Simulation summary

VBi<sub>3</sub>O<sub>7</sub> [P-1]
functional: r2SCAN+rVV10
shear modulus: 30 GPa
E-modulus: 77 GPa

CaIr3B2 [P6/mmm]
functional: r²SCAN
shear modulus: 141 GPa
E-modulus: 355 GPa

SbB<sub>3</sub>O<sub>6</sub> [C2]
functional: r²SCAN
shear modulus: 40 GPa
E-modulus: 98 GPa

ZnBa<sub>2</sub>Se<sub>3</sub> [Pnma]
functional: r2SCAN+rVV10
shear modulus: 24 GPa
E-modulus: 61 GPa

SnHf<sub>3</sub>O<sub>8</sub> [P-1]
functional: r²SCAN
shear modulus: 84 GPa
E-modulus: 221 GPa

L-Mg<sub>2</sub>NF
functional: r²SCAN
shear modulus: 79 GPa
E-modulus: 192 GPa

ordered Mg<sub>0.4</sub>Cd<sub>0.2</sub>Zn<sub>0.4</sub>Se [Imm2]
functional: r2SCAN+rVV10
shear modulus: 20 GPa
E-modulus: 54 GPa

Ga<sub>4</sub>Se<sub>3</sub>S<sub>2</sub> [C2/m]
functional: r2SCAN+rVV10
shear modulus: 35 GPa
E-modulus: 87 GPa

Sc2ZnGa5 [Pbam]
functional: r²SCAN
shear modulus: 64 GPa
E-modulus: 155 GPa

GaCuHf [P6<sub>3</sub>/mmc]
functional: r²SCAN
shear modulus: 81 GPa
E-modulus: 203 GPa

In<sub>2</sub>Cd<sub>5</sub>Te<sub>8</sub> [I-4m2]
functional: r²SCAN
shear modulus: 14 GPa
E-modulus: 37 GPa

SrCu2GeS4 [P3221]
functional: r2SCAN+rVV10
shear modulus: 34 GPa
E-modulus: 87 GPa

CdAlSbS [Pmn21]
functional: r2SCAN+rVV10
shear modulus: 24 GPa
E-modulus: 62 GPa

Zn<sub>4</sub>Cu<sub>4</sub>Sr<sub>3</sub> [Immm]
functional: r²SCAN
shear modulus: 16 GPa
E-modulus: 43 GPa

MgAg<sub>2</sub>GeO<sub>4</sub> [Pc]
functional: r²SCAN
shear modulus: 19 GPa
E-modulus: 53 GPa

Sn<sub>2</sub>Te<sub>2</sub>Se [R-3m]
functional: r2SCAN+rVV10
shear modulus: 10 GPa
E-modulus: 29 GPa

GeNb<sub>3</sub>S<sub>6</sub> [P6<sub>3</sub>/mcm]
functional: r²SCAN
shear modulus: 50 GPa
E-modulus: 121 GPa

Zn2SnO4 [P4122]
functional: r2SCAN+rVV10
shear modulus: 64 GPa
E-modulus: 172 GPa

AuAsSe [Pca2<sub>1</sub>]
functional: r2SCAN+D4
shear modulus: 19 GPa
E-modulus: 50 GPa

AgSbTe [C2/m]
functional: r2SCAN+rVV10
shear modulus: 16 GPa
E-modulus: 41 GPa

Hf2Ge [P63/mmc]
functional: r2SCAN+rVV10
shear modulus: 69 GPa
E-modulus: 177 GPa

Zn<sub>4</sub>Mg<sub>2</sub>Sr [Immm]
functional: r²SCAN
shear modulus: 14 GPa
E-modulus: 38 GPa

Mn2Te3O8 [C2/c]
functional: r2SCAN+U
shear modulus: 25 GPa
E-modulus: 62 GPa

Re<sub>2</sub>NbTi [Fm-3m]
functional: r²SCAN
shear modulus: 118 GPa
E-modulus: 308 GPa

NiPr<sub>2</sub>BaO<sub>5</sub> [Immm]
functional: r2SCAN+U
shear modulus: 60 GPa
E-modulus: 155 GPa

Mo<sub>2</sub>Ba<sub>3</sub>O<sub>7</sub> [I4/mmm]
functional: GGA-PBEsol
shear modulus: 65 GPa
E-modulus: 170 GPa

ReTaHf [Imma]
functional: r²SCAN
shear modulus: 96 GPa
E-modulus: 251 GPa

Mn<sub>2</sub>VB<sub>4</sub> [Immm]
functional: r²SCAN
shear modulus: 221 GPa
E-modulus: 515 GPa

HgAs<sub>2</sub> [P-3m1]
functional: r2SCAN+D4
shear modulus: 11 GPa
E-modulus: 29 GPa

vanadyl molybdate (VMoO<sub>5</sub>) [P4/n]
functional: r2SCAN+U+rVV10
shear modulus: 37 GPa
E-modulus: 83 GPa

4H-ZnS [P63mc]
functional: r2SCAN+rVV10
shear modulus: 35 GPa
E-modulus: 92 GPa
expt.: ZnS (cubic, F-43m): shear modulus = 33 GPa (polycrystal, 293 K); ZnS (phase not stated): Young's modulus = 74.5 GPa (CVD)

TiY<sub>8</sub>N<sub>6</sub> [R-3]
functional: r²SCAN
shear modulus: 50 GPa
E-modulus: 127 GPa